Crystal & Symmetry & Case & Method & Remark & Result \\
\hline
Lu2Ni12As7 & P-6 & r2SCAN structure & PBEsol + Boltzmann transport with a constant mean free path & the same calculation in r2SCAN missed its lab check; so anisotropic that a polycrystal's value can lie far from the mean & effective carrier density derived from the magnitude of the averaged Hall coefficient at 295 K 0.726 ×10²² cm⁻³; μ$_H$/λ at 295 K (mean free path λ in nm) 3.10 cm2/V·s \\
Ge–Ge bond oxidation in GeHF$_2$-GeH$_3$ (a germanium cluster model) by H$_2$O$_2$ in aqueous solution & - & stepwise oxidative pathway, 1 M etchant, 3 added explicit waters & ωB97M-V/C-PCM//B3LYP-D4 & this method missed its lab check; the change with temperature is unreliable; ωB97M-V's barriers for Ge and SiGe are far above those from measured etch rates & common logarithm of the transition-state theory (TST) rate per bond per second in 1 molar etchant at 80 °C -5.4 \\